Calculated properties

crystal	symmetry	system	experiment	functional	result
HfS$_{3}$ (hafnium trisulphide)	P2$_{1}$/m	Li on the Hf site (Li$_{\mathrm{Hf}}$), substitution level 1/8	undoped HfS3 (ZrSe3 type, P21/m): optical gap 2.8 eV (optical absorption)	HSE06+D3(BJ)	calculated largest energy gap near the Fermi level 0.795 eV; calculated E$_{gap}$ (HOMO-LUMO) 0.230 eV; total magnetic moment per cell 1 μB; maximum local spin moment 0.213 μB
(010) NiSc$_{6}$Zn$_{5}$ surface	Cmmm	20.8 Å thick film	-	DFT-r2SCAN	surface formation energy 1.45 J/m^2